TM run on cubic BaCaNiSbO₆ (space group F4̄3m) (remark: doubtful: the cell and its end members may not have kept one structure) finished: mixing energy relative to Ba₂NiSbO₆ and Ca₂NiSbO₆ in the Fm3̄m structure = 19.14 meV atom⁻¹